Calculated properties

## AlAs, film with its surfaces parallel to the (10-10) planes, around 14 angstroms thick, outermost arsenic swapped out for phosphorus
LDA results
electron affinity: 4.05 eV